Computed values

At the HSE level, Sn_Al in aluminum nitride (charge 0, spin 1/2, about Cs symmetry, nucleus: N with 3 Al at 1.85 to 1.88 Å and 1 Sn at 2.16 Å, 2.16 Å from the atom with the most spin, mean of 3 alike) (remark: this charge is never the stable one) shows a ¹⁴N A-tensor eigenvalue of smallest magnitude of 62.7 MHz, a principal component of A(¹⁴N) with the second-largest magnitude of 63.0 MHz, a largest-magnitude principal component of the nitrogen-14 hyperfine interaction of 85.0 MHz and a part of the ¹⁴N hyperfine constant a_iso due to core-electron spin polarization of -6.29 MHz.
According to HSE, the Al_B–N_B pair in h-boron nitride [P6_3/mmc] (at the measured lattice, charge -1, spin 1/2, about C1 symmetry, nucleus: N with 3 B at 1.44 to 1.50 Å, 1.5 Å from the atom with the most spin) (remark: this charge is never the stable one; a lower, rearranged state exists) has a ¹⁴N A-tensor eigenvalue of smallest magnitude of 21.1 MHz, a principal component of A(¹⁴N) with the second-largest magnitude of 21.5 MHz, a largest-magnitude principal component of the nitrogen-14 hyperfine interaction of 33.5 MHz and a part of the ¹⁴N hyperfine constant a_iso due to core-electron spin polarization of -3.25 MHz.